{"compound": "SrPb2Te3", "space_group": "P-3m1, no. 164", "method": "DFT (LDA)", "conduction-band effective mass [m_0]": 0.16}
{"compound": "ordered Cd0.25Zn0.75S0.75Se0.25", "space_group": "Cm, no. 8", "method": "MS-PBEl", "conduction-band effective mass [m_0]": 0.16}